Calculated properties

r²SCAN run on thortveitite-type Ca2As2O7 (C2/m) finished: magnetic moment = 0.00 μB per atom
r²SCAN+U run on Tl3CoF6 (R-3m) finished: magnetic moment = 0.00 μB per atom
r²SCAN+rVV10 run on Ba7Ga4Sb9 (Pmmn, orthorhombic) finished: magnetic moment = 0.00 μB per atom
HSE06 run on Na2SO4 (C2, monoclinic) finished: magnetic moment = 0.00 μB per atom
GGA-PBEsol run on ScBC (P-6m2) finished: magnetic moment = 0.00 μB per atom
r²SCAN run on KLaSn2O6 (Pmn2_1, orthorhombic) finished: magnetic moment = 0.00 μB per atom
optB86b-vdW run on GeCl2 (P4_12_12, tetragonal) finished: magnetic moment = 0.00 μB per atom
r²SCAN+rVV10 run on HfSeS2 (P2_1/m, monoclinic) finished: magnetic moment = 0.00 μB per atom
HSE06 run on BeZn2P2 (I-42d) finished: magnetic moment = 0.00 μB per atom
r²SCAN run on PaPt3 (Pm-3m) finished: magnetic moment = 0.25 μB per atom
GGA-PBE run on Ni2PtGa3 (Cmmm) finished: magnetic moment = 0.00 μB per atom
r²SCAN run on Cu4H (Pm-3m, cubic) finished: magnetic moment = 0.00 μB per atom
r²SCAN+rVV10 run on Sr2Nb5O9 (P4/mmm) finished: magnetic moment = 0.00 μB per atom
r²SCAN+rVV10 run on RaSrNH (R-3m) finished: magnetic moment = 0.00 μB per atom
r²SCAN run on HfNbB4 (P6/mmm, hexagonal) finished: magnetic moment = 0.00 μB per atom
GGA-PBE run on Na2Ag2MgTe3 (P6_3mc, hexagonal) finished: magnetic moment = 0.00 μB per atom